Calculated properties

Compound & Space group & Case & Functional & Remark & Computed electronic band gap [eV] & experiment \\
\hline
NbPt & Pmma & +3.6% shear strain between [010] and [001] & HSE06 & - & 0.00 & unstrained NbPt (phase not stated): band gap 0 eV (a metal, no gap) \\
rhombohedral In$_{2}$S$_{2}$Se & R$\bar{3}$m, no. 166 & - & vdW-DF-cx & doubtful: the gap is so narrow that the bands may be crossed or inverted & 0.09 & - \\